First-principles data

According to DFT-HSE06, a palladium-for-magnesium substitution in periclase (magnesia) (charge -1, spin 1/2, about D4h symmetry, nucleus: O with 5 Mg at 1.92 to 2.08 Å and 1 Pd at 2.38 Å, 2.38 Å from the atom with the most spin, mean of 2 alike) has an isotropic ¹⁷O hyperfine coupling a of 7.68 MHz, an axial ¹⁷O hyperfine coupling b (A∥ = a + 2b) of 0.04 MHz, a quadrupole coupling eQVzz/h of ¹⁷O of 0.72 MHz, a field-gradient asymmetry η of 0.00, a net spin on the atom (in its Voronoi cell) of -0.008 electrons and a net s spin on the atom (in its PAW sphere) of -0.001 electrons.
At the DFT-HSE06 level, an aluminum-for-silicon substitution in zircon-type ZrSiO$_4$ (charge +1, spin 1, about C2 symmetry, nucleus: O with 1 Si at 1.63 Å and 2 Zr at 2.15 to 2.28 Å, 2.78 Å from the atom with the most spin, mean of 2 alike) (remark: a lower, rearranged state exists) shows an isotropic ¹⁷O hyperfine coupling a of -1.79 MHz, an axial ¹⁷O hyperfine coupling b (A∥ = a + 2b) of -2.31 MHz, a quadrupole coupling eQVzz/h of ¹⁷O of -2.54 MHz, a field-gradient asymmetry η of 0.75, a net spin on the atom (in its Voronoi cell) of 0.024 electrons and a net s spin on the atom (in its PAW sphere) of 0.001 electrons.
At the DFT-HSE06 level, a strontium-for-hafnium substitution adjacent to a strontium-for-hafnium substitution in hafnium dioxide (HfO$_2$) (Pca2$_1$) (charge -1, spin 1/2, about C1 symmetry, nucleus: O with 1 O at 1.46 Å, 2 Hf at 2.08 to 2.56 Å and 2 Sr at 2.38 to 2.51 Å, part of the defect, 3.41 Å from the atom with the most spin) (remark: the electron may be partly the host's own) shows an isotropic ¹⁷O hyperfine coupling a of 0.12 MHz, an axial ¹⁷O hyperfine coupling b (A∥ = a + 2b) of -0.19 MHz, a quadrupole coupling eQVzz/h of ¹⁷O of -19.3 MHz, a field-gradient asymmetry η of 0.25 and a net spin on the atom (in its Voronoi cell) of 0.000 electrons.
According to r2SCAN on HSE06 geometries, a molybdenum-for-titanium substitution in tetragonal strontium titanium oxide (charge +1, spin 1/2, about C1 symmetry, nucleus: O with 1 Mo at 1.96 Å, 1 Ti at 1.99 Å and 2 Sr at 2.70 to 2.72 Å, 1.96 Å from the atom with the most spin) (remark: some of the distortion may be the host's own; in a test radical the isotropic part was over 25% off the all-electron value) has an isotropic ¹⁷O hyperfine coupling a of -4.15 MHz and an axial ¹⁷O hyperfine coupling b (A∥ = a + 2b) of -7.05 MHz.